Relaxed structures from a DFT study of the gas-phase protolysis Ti(OH)3Cl + H2O → Ti(OH)4 + HCl

They can include metastable forms and fragments. Learned potentials proposed many of the starting structures.

The reactants' complex (1 Cl, 5 H, 4 O and 1 Ti atoms, singlet), relaxed in ωB97X-D3(BJ):
11
pbc="F F F"
Ti 0.339 0.11 0.385
Cl -0.884 -0.844 2.037
O 0.833 -1.017 -0.968
H 1.751 -1.303 -1.036
O 1.906 0.411 1.179
H 2.26 1.22 1.563
O -0.157 1.78 -0.052
H -0.886 1.937 -0.664
O -1.667 -0.38 -0.843
H -2.212 -0.847 -0.192
H -1.283 -1.067 -1.41
